DFT results

With DFT (r2SCAN), we obtain for CdGa4Te8 (P-42m) a net magnetization of 0.00 Bohr magnetons per atom.